Simulation summary

orthorhombic barium aluminum germanide (BaAlGe3) [Fmm2] | r²SCAN (remark: metallic, and in good metals electrons carry most of the heat) | bulk over shear modulus 2.18 | longitudinal sound speed 4.15 km/s | transverse sound speed 2.22 km/s | mean sound speed 2.48 km/s | Debye temperature 258 K | minimum lattice thermal conductivity 0.59 W/(m K)
Cs4Ge(P2S6)2 [C2/c] | r2SCAN+rVV10 | bulk over shear modulus 2.19 | longitudinal sound speed 2.61 km/s | transverse sound speed 1.39 km/s | mean sound speed 1.56 km/s | Debye temperature 150 K | minimum lattice thermal conductivity 0.32 W/(m K)
monoclinic C12H17NO4 [C2/c] | r2SCAN+rVV10 | bulk over shear modulus 2.13 | longitudinal sound speed 5.00 km/s | transverse sound speed 2.69 km/s | mean sound speed 3.00 km/s | Debye temperature 436 K | minimum lattice thermal conductivity 1.4 W/(m K)
cubic tin vanadium oxide (SnV2O7) [Pa-3] | r²SCAN | bulk over shear modulus 2.11 | longitudinal sound speed 5.79 km/s | transverse sound speed 3.12 km/s | mean sound speed 3.48 km/s | Debye temperature 404 K | minimum lattice thermal conductivity 1.0 W/(m K)